First-principles data

formula & space group & system & theory & remark & net moment [μB per atom] \\
\hline
MnKRbO$_{2}$ & C2/c & - & r2SCAN & - & 0.00 \\
Co$_{7}$Ti$_{4}$Ge$_{6}$ & Im$\bar{3}$m & - & PBE & - & 0.00 \\
CoNiF4 & Cmmm & +3.6% shear strain between [001] and [010] & optB88-vdW & - & 0.17 \\
CrMnBa$_{2}$O$_{6}$ & P4/mmm & - & revPBE & - & 0.50 \\
MnNa$_{2}$Cl$_{4}$ & Pbam & spins alternating (010) planes & PBE & - & 0.00 \\
Cr$_{2}$Te$_{2}$P & - & two-dimensional crystal & WC & not the ground state & 0.97 \\
MnPS3 & C2/m & -0.5% biaxial strain in the (001) plane & vdW-DF & - & 0.00 \\
ZnPtMn$_{2}$ & P4/mmm & - & WC & - & 0.00 \\
GaMo$_{4}$Se$_{8}$ & F$\bar{4}$3m & - & PBE+rVV10L & - & 0.08 \\
NbV$_{2}$TiO$_{8}$ & Cmmm & +2.4% biaxial strain in the (100) plane, other dimensions held & r2SCAN & - & 0.25 \\
W3VS5Se3 & P3m1 & - & r2SCAN & - & 0.08 \\
SbVS$_{4}$ & P$\bar{6}$m2 & spins alternating (10-10) planes & LDA & - & 0.00 \\